First-principles data

Formula & Space group & Theory & r2SCAN gap without SOC [eV] & lab value \\
\hline
Cs$_{2}$RbIn$_{9}$ intermetallic & I-4m2 & r²SCAN & 0.17 & - \\
SrNaB$_{5}$O$_{9}$ & P2$_{1}$/c & r²SCAN & 5.89 & - \\
rubidium mercury gallium fluoride (RbHg$_{2}$GaF$_{8}$) & P-1 & r²SCAN & 2.73 & - \\
HfF4 & C2/c & r²SCAN & 6.15 & - \\
PbCsAsCl$_{6}$ & P312 & r²SCAN & 3.51 & - \\
C$_{11}$H$_{13}$N$_{3}$O$_{3}$ & P-1 & r²SCAN & 4.17 & - \\
Al$_{3}$CuP$_{2}$Se$_{2}$ & P-4m2 & r²SCAN & 1.20 & - \\
magnesium dichromate & P2$_{1}$ & r²SCAN & 2.51 & - \\
calcium tin telluride (CaSn$_{3}$Te$_{4}$) & Cmmm & r²SCAN & 0.27 & - \\
BaSiB$_{2}$Se$_{6}$ & P1 & r²SCAN & 2.65 & - \\
barium indium thorium chloride (BaIn$_{2}$ThCl$_{8}$) & Pmmm & r²SCAN & 2.59 & - \\
C$_{22}$H$_{10}$Cl$_{4}$N$_{2}$ & P-1 & r²SCAN & 1.47 & - \\
ordered SnTe$_{0.25}$S$_{0.75}$ & Pmn2$_{1}$ & r²SCAN & 0.58 & - \\
lithium gold thorium telluride (LiAuThTe$_{3}$) & Cmcm & r²SCAN & 0.82 & - \\
C$_{18}$H$_{14}$N$_{4}$O$_{2}$S & P-1 & r²SCAN & 1.57 & - \\
β-cesium lead bromide & - & r²SCAN & 2.12 & - \\
Ba2ScGaTe5 & Cmc21 & r²SCAN & 0.84 & - \\
Rb$_{2}$BaSe$_{2}$O$_{6}$ & R-3m & r²SCAN & 4.51 & - \\
ZnTa2N4 & Fd-3m & r²SCAN & 0.56 & - \\
Na2La2Ti3O10 & I4/mmm & r²SCAN & 2.59 & band gap 3.5 eV (powder) \\
TiLuO$_{3}$I & C2/m & r²SCAN & 1.95 & - \\
PbTiO4 & I41md & r²SCAN & 1.52 & - \\
α-strontium pyrophosphate & - & r²SCAN & 5.88 & - \\
NH$_{4}$AuWSe$_{4}$ & I-4 & r²SCAN & 1.20 & - \\